First-principles data

formula & symmetry & system & functional & remark & result \\
\hline
ScSbSeTe2 & - & sheet & PBEsol & doubtful & E_vac − E_VBM 5.68 eV \\
alpha-mercuric iodide & - & +2.4% biaxial (001) strain at constant perpendicular cell length & PET-OMAD-S+D3(BJ) (machine-learned potential) & - & strain energy 5.529 meV/atom; mean in-plane normal stress in the tension-positive convention 0.939 GPa \\
orthorhombic HfZrSi2O8 & Cmm2 & - & LDA & - & CBM effective mass 1.79 m0 \\
trigonal ZnGePAs & P3m1 & - & PBEsol & - & crystallographic density Dx 4.775 g cm⁻³; mean nearest-neighbor separation 2.346 Å; lattice parameter a 3.902 Å; c-axis lattice parameter 6.432 Å; average distance from the Ge site to its 4 nearest neighbors 2.449 Å \\
trigonal Ge2PbC3 & P3m1 & - & PBEsol & - & volume per atom 14.3 Å3/atom \\
cubic Co20Zn3C6 & Fm-3m & - & PBE & - & enthalpy of formation 0.09 eV atom⁻¹ \\
orthorhombic ZnTiO2Cl2 & Pmm2 & in the CdTiO2Cl2 lattice & PBEsol0 & - & calculated Eg 4.20 eV \\
calcite-type scandium borate & - & -2% equibiaxial strain in (11-20) & PBE & doubtful & direction-averaged hole mass mh (harmonic mean) 1.504 m0 \\
monoclinic Ba2Ni2Cd & C2/c & - & PBE & - & maximum local spin moment 0.000 μB \\
hexagonal TaSiC2 & P6_3mc & - & PBEsol & - & volume per atom 12.2 Å3/atom \\
cubic Li2InCd & Fm-3m & - & PBEsol & without LO-TO splitting & highest optical phonon frequency at Γ 326 cm^-1 \\
monoclinic HfSnO4 & P2_1/c & - & LAK & doubtful: it includes the strain energy of another functional's geometry & energy relative to the R-3m phase -179.6 meV/atom \\
orthorhombic LiAlTaP3 & Ama2 & +3% shear, axes [001] and [010] & PBEsol & - & mean nearest-neighbor separation 2.386 Å; shortest bond length from Li to its first coordination sphere 2.493 Å; d_max from Li to its first coordination shell 2.584 Å \\
orthorhombic FePt2Ni & Pmmm & - & optB88-vdW & - & enthalpy of formation -0.18 eV atom⁻¹ \\
cubic As2Os2O7 & Fd-3m & - & PBEsol & doubtful: the gap is so narrow that the bands may be crossed or inverted & calculated Eg 0.12 eV \\
Na2FBr & Pmmn & -2.4% biaxial strain in the (100) plane & PBE0 & - & calculated minimum direct band gap 5.503 eV \\
trigonal InAl2As2Sb & P3m1 & - & SCAN & - & calculated Eg 0.65 eV \\
cubic In4Sb3N & P-43m & - & LDA & - & DOS near EF (about ±0.2 eV) 0.446 states/eV per atom \\
tetragonal LuYNi8B8 & P-4m2 & - & PBE & - & volume per atom 9.8 Å3/atom \\
ZrSiC2 & P63mc & +1.5% biaxial strain in the (0001) plane & LDA & - & direction-averaged hole mass mh (harmonic mean) 0.858 m0 \\
La2Lu2N3F3 & Pm & +2% biaxial strain in the (001) plane, other dimensions held & r²SCAN & - & mean nearest-neighbor separation 2.322 Å; shortest bond length from La to its first coordination sphere 2.334 Å; d_max from La to its first coordination shell 2.766 Å \\
monoclinic ScCu2AlO4 & P2/m & - & PBE & - & average distance from the Al site to its 6 nearest neighbors 1.961 Å \\
tetragonal BaPbSn2O6 & P4/mmm & uniaxial strain ε = +0.5% along [001] & WC & doubtful & direction-averaged hole mass mh (harmonic mean) 1.504 m0 \\
trigonal Ga2AlP2As & P3m1 & - & PBEsol & - & volume per atom 21.0 Å3/atom \\